Calculations on Y8IrZn2 (space group C2/m) with PBEsol yield an average DOS within approximately ±0.4 eV of the Fermi level of 0.890 states/eV per atom.
Calculations on the (100) surface of Ti2Ag3 (space group P4/nmm) (6.7 Å film) with r2SCAN yield a surface energy of 1.63 J/m2.
With PBEsol, we obtain for YZnGa3 (space group I4mm) a bulk elastic modulus of 82 GPa.
With r2SCAN+rVV10, we obtain for YMn2Ga4 (space group I4/mmm) an atomic volume of 16.4 Å3/atom.
With HSE06, we obtain for a Nb(i)^× center in NbWIrO9 (space group P3) (36-atom host supercell) an average DOS within approximately ±0.4 eV of the Fermi level of 0.195 states/eV per atom.
With PBEsol, we obtain for a (10-10)-cut slab of Zr6CO2 (approximately 15 Å thick, indexed in the ordered unit cell, with Se on the outermost O sites) a mean NN distance of 2.266 Å, a distance between the outermost atomic planes of 14.68 Å and a nearest-neighbour separation between a substitutional atom and the host film of 2.570 Å.
With r2SCAN+rVV10, we obtain for the (110) surface of ScIrCoSn (space group F-43m) (8.9 Å film) a work function φ of 4.12 eV.
Calculations on H4MnSOCl2 (space group C2) with LDA yield a net spin moment of 0.56 μB/atom.